| compound | space group | case | theory | harmonic average of the effective mass of holes over crystal directions [m₀] |
|---|---|---|---|---|
| GaAl2P3 | P3m1 | on the lattice of GaAl2As3 | GLLB-SC | 0.282 |